DFT results

Within r²SCAN+U, PuSrNa2F8 (space group I-4m2, #119) is found to have a minimum Pu–F interatomic distance of 2.27 Å, a minimum Na–F interatomic distance of 2.44 Å and a minimum Sr–F interatomic distance of 2.46 Å.
Within r²SCAN+U, MoHfPaO6 (space group P-31c, #163) is found to have a minimum Hf–O interatomic distance of 2.09 Å, a minimum Mo–O interatomic distance of 2.19 Å and a minimum Pa–O interatomic distance of 2.19 Å.
RbKZn2Sb2 (space group P-3m1) was studied in r²SCAN+rVV10, where its minimum Zn–Sb interatomic distance equals 2.61 Å, its minimum K–Zn interatomic distance equals 3.66 Å and its minimum Rb–Sb interatomic distance equals 3.81 Å.
Within DFT (r2SCAN), Mn2ZnC (space group R-3m) is found to have a minimum Mn–C interatomic distance of 1.97 Å and a minimum Mn–Zn interatomic distance of 2.68 Å.